First-principles data

With DFT (r2SCAN), we obtain for the (N_i–Sc_Ga) defect complex in hexagonal GaN (charge -1, C1 symmetry, local vibrational mode: the 3rd highest of 5) (remark: the structure may be metastable in r2SCAN; may lie within the host's longitudinal optical band) a harmonic ¹⁴N → ¹⁵N isotope shift for the defect N atom of -3.8 1/cm and a harmonic mode shift Δν on ¹⁵N labelling of one ¹⁴N site 1.45 Å away from the defect N of -12.7 1/cm.

With DFT (r2SCAN), we obtain for the (Mg_Si–C_Si) defect complex in 4H-SiC (4H polytype, charge -2, C1 symmetry, local vibrational mode: the 3rd highest of 4, mostly of atoms other than the defect's C, in a phonon gap) (remark: its lab check passed, but had no case like this) a harmonic isotopic shift Δν relative to ¹²C on ¹³C labeling of the defect's C atom of -1.6 1/cm and a ¹²C→¹³C isotope shift of the harmonic frequency for one C atom 1.59 Å from the defect's C of -9.0 1/cm.

Calculations on the (H_i–N_P) defect complex in zinc-blende InP [F-43m] (charge +1, C3v symmetry, local vibrational mode: the 4th highest of 4) with DFT (r2SCAN) (remark: may lie within the host's longitudinal optical band) yield a change in harmonic wavenumber upon deuteration at the defect's H site of -5.4 1/cm, a harmonic H/D frequency ratio with the defect's H replaced by D of 1.015 and a harmonic ¹⁴N → ¹⁵N isotope shift for the defect N atom of -5.5 1/cm.

Calculations on O on As's site next to interstitial H in zinc-blende GaAs [F-43m] (charge 0, C3v symmetry, local vibrational mode: the 2nd highest of 4, shared by the defect's O and H, 2-fold degenerate) with DFT (r2SCAN) (remark: the cell may be too small) yield a change in harmonic vibrational frequency upon ¹⁸O labeling of the ¹⁶O atom of the defect of -4.3 1/cm.

With DFT (r2SCAN), we obtain for the (V_O–C_O) defect complex in ferroelectric orthorhombic HfO2 (charge +2, at a 3-fold site of O, C1 symmetry, local vibrational mode: the only one, an asymmetric O-C-Hf stretch) (remark: its lab check passed, but had no case like this) a harmonic isotopic shift Δν relative to ¹²C on ¹³C labeling of the defect's C atom of -25.2 1/cm and a ¹⁶O → ¹⁸O isotope shift of the harmonic frequency for an O atom 1.51 Å from the defect C atom of -11.5 1/cm.

Calculations on Hf on In's site next to interstitial O in bixbyite In2O3 [Ia-3] (charge -1, C1 symmetry, local vibrational mode: the 3rd highest of 5, mostly of atoms other than the defect's O) with DFT (r2SCAN) (remark: its lab check passed, but had no case like this; may lie within the host's longitudinal optical band) yield a change in harmonic vibrational frequency upon ¹⁸O labeling of the ¹⁶O atom of the defect of -3.3 1/cm.

With DFT (r2SCAN), we obtain for the (N_O–B_Mg) defect complex in B1 MgO (charge 0, Cs symmetry, local vibrational mode: the 3rd highest of 4) (remark: its lab check passed, but had no case like this) a harmonic ¹⁴N → ¹⁵N isotope shift for the defect N atom of -8.1 1/cm and a ¹¹B→¹⁰B isotope shift of the harmonic frequency for the defect's B atom of 4.3 1/cm.

With DFT (r2SCAN), we obtain for the (H_i–Se_S) defect complex in 2H-MoS2 [P63/mmc] (2H polytype, at the measured lattice, charge -1, Cs symmetry, local vibrational mode: the highest of 3, mainly a stretch of S-H) (remark: rough, as the stretch pulls hard on its neighbours) a change in harmonic wavenumber upon deuteration at the defect's H site of -505.8 1/cm, a harmonic H/D frequency ratio with the defect's H replaced by D of 1.398 and a harmonic isotope shift for ³²S → ³⁴S at an S atom 1.44 Å from the defect's H of -1.1 1/cm.

With DFT (r2SCAN), we obtain for H_i in θ-Al2O3 [C2/m] (charge -1, Cs symmetry, local vibrational mode: the highest of 3, an asymmetric Al-H-Al stretch) a change in harmonic wavenumber upon deuteration at the defect's H site of -586.6 1/cm and a harmonic H/D frequency ratio with the defect's H replaced by D of 1.397.

Calculations on the (H_i–N_O) defect complex in rutile GeO2 (charge 0, Cs symmetry, local vibrational mode: the 3rd highest of 3, a bend or wag of H across its bond to N) with DFT (r2SCAN) yield a harmonic ¹⁴N → ¹⁵N isotope shift for the defect N atom of -3.2 1/cm.

With DFT (r2SCAN), we obtain for the (Sr_Hf–Si_Hf) defect complex in ordered Hf0.5Zr0.5O2 [Pc] (polar orthorhombic phase, Hf and Zr in alternate (001) planes, charge -2, C1 symmetry, local vibrational mode: the 2nd highest of 3) (remark: its lab check passed, but had no case like this) a change in harmonic wavenumber when the defect's silicon-28 atom is replaced by silicon-30 of -8.1 1/cm.

With DFT (r2SCAN), we obtain for the (Sn_C–O_C) defect complex in diamond (C) (charge -2, C1 but nearly Cs symmetry, local vibrational mode: the only one found about its light atoms, mainly a stretch of C-O) a change in harmonic vibrational frequency upon ¹⁸O labeling of the ¹⁶O atom of the defect of -45.5 1/cm and an isotopic shift Δω in the harmonic approximation (¹³C relative to ¹²C at a site 1.26 Å from the O of the defect) of -29.8 1/cm.

Calculations on Si on La's site in hexagonal La2O3 [P-3m1] (charge -1, Cs symmetry, local vibrational mode: the highest of 2, mainly a stretch of O-Si) with DFT (r2SCAN) (remark: its lab check passed, but had no case like this; the structure may be metastable in r2SCAN) yield a change in harmonic wavenumber when the defect's silicon-28 atom is replaced by silicon-30 of -6.4 1/cm and a ¹⁶O → ¹⁸O isotope shift of the harmonic frequency for an O atom 1.73 Å from the defect Si atom of -22.6 1/cm.

Calculations on the (Si_Ga–Ca_Ga) defect complex in β-Ga2O3 [C2/m] (charge 0, at a 6-fold site of Ga and a 4-fold site of Ga, C1 symmetry, local vibrational mode: the 4th highest of 4, mostly of atoms other than the defect's Si) with DFT (r2SCAN) (remark: its lab check passed, but had no case like this; may lie within the host's longitudinal optical band) yield a change in harmonic wavenumber when the defect's silicon-28 atom is replaced by silicon-30 of -2.4 1/cm.